* Al<sub>4</sub>InAs<sub>2</sub>Sb<sub>3</sub> [No. 8]: DFT (r2SCAN) directionally averaged hole effective mass (harmonic mean) 0.207 m₀
* Au<sub>4</sub>ScMg<sub>2</sub>Sr [No. 166], neutral antisite Mg on the Sc sublattice, 32-atom host supercell, chemical potentials taken from the elemental phases: DFT (r2SCAN) formation enthalpy 0.72 eV